{"compound": "Ge₃Sb₄", "space_group": "R3̄m", "method": "r2SCAN+rVV10", "volume [Å³ per atom]": 24.9}
{"compound": "BaIn2BiSb", "space_group": "Pm", "method": "r2SCAN+rVV10", "volume [Å³ per atom]": 34.0}
{"compound": "CoMo₆Te₆", "space_group": "C2/m", "method": "r2SCAN+rVV10", "volume [Å³ per atom]": 24.2}
{"compound": "La₂Cr₂B₃", "space_group": "R3̄m", "method": "DFT-r2SCAN", "volume [Å³ per atom]": 16.9}
{"compound": "Ba₃ScInN₄", "space_group": "P4/nmm", "method": "DFT-r2SCAN", "volume [Å³ per atom]": 21.1}
{"compound": "NiGaSbS4", "space_group": "R-3m", "method": "r2SCAN+rVV10", "volume [Å³ per atom]": 20.3}
{"compound": "RhPd₂", "space_group": "P3̄m1", "method": "DFT-r2SCAN", "volume [Å³ per atom]": 14.5}
{"compound": "SrLaCu₂O₄", "space_group": "Pmma", "method": "DFT-HSE06", "volume [Å³ per atom]": 15.1}
{"compound": "ScCrTaO₇", "space_group": "Ima2", "method": "r2SCAN+rVV10", "volume [Å³ per atom]": 13.8}
{"compound": "CoInP", "space_group": "P21/m", "system": "no spin", "method": "r2SCAN+rVV10", "volume [Å³ per atom]": 16.1}
{"compound": "Y4TiSb5", "space_group": "Pmma", "method": "r2SCAN+rVV10", "volume [Å³ per atom]": 29.9}
{"compound": "LaYNiS5", "space_group": "C2/m", "method": "r2SCAN+rVV10", "volume [Å³ per atom]": 20.6}
{"compound": "TiMnCo₄Ge₂", "space_group": "I4₁/amd", "method": "DFT-r2SCAN", "volume [Å³ per atom]": 11.9}
{"compound": "Cr2CoGa", "space_group": "F-43m", "method": "DFT-r2SCAN", "volume [Å³ per atom]": 12.7}
{"compound": "ordered AlTe₀.₅S₂.₅", "space_group": "P1", "method": "r2SCAN+rVV10", "volume [Å³ per atom]": 23.9}
{"compound": "Li7V5S12", "space_group": "P-1", "method": "DFT-r2SCAN", "volume [Å³ per atom]": 15.9}